Calculated properties

Formula	Space group	System	measured	Functional	Result
SnZnO₃	R3c, #161	+2% isotropic strain within the (0001) plane	unstrained SnZnO3 (R3c): band gap 3.4 eV	HSE06@PBE	theoretical direct gap Eg,dir 2.586 eV
Ga3P2As	Cc	-	-	GGA-PBEsol	cell volume per atom 20.9 Å³ per atom
In₂NP	P3m1, #156	[1-100]–[0001] shear strain: +3%	-	GGA-PBE	strain energy Es 1.607 meV per atom; tangential stress 0.819 GPa
AsSbSTe2	-	sheet	-	GGA-PBE	electron affinity (EA) 4.15 eV
NbHfBa₂O₆	P4/mmm, #123	-	-	r²SCAN	DOS within ~0.2 eV of EF 0.242 states/eV per atom
SnGeN2	R-3m	-	-	GGA-PBE	theoretical band gap 0.00 eV
CoAgOS	R3m, #160	-	-	MACE-MPA-0 (machine-learned potential)	cell volume per atom 13.5 Å³ per atom
SrO₂	I4/mmm, #139	-	-	HSE	theoretical direct gap Eg,dir 4.668 eV